Computed values

Formula, Space group, Functional, Result
IrCu2, P-3m1, LDA (VWN), calculated band gap 0.0 eV
Ga3AlP3As, Amm2, DFT-PBE, longest distance from P to its first shell of neighbours 2.411 Å
Zn6S3SeTe2, P3m1, DFT (LDA), density 5.267 g/cm³; mean distance to the nearest neighbour 2.357 Å; lattice constant a 3.929 Å; lattice constant c 19.40 Å; mean distance from the Zn site to its 4 nearest neighbours 2.417 Å
Cd3SSeTe, P3m1, PBE+D3, bulk modulus 48 GPa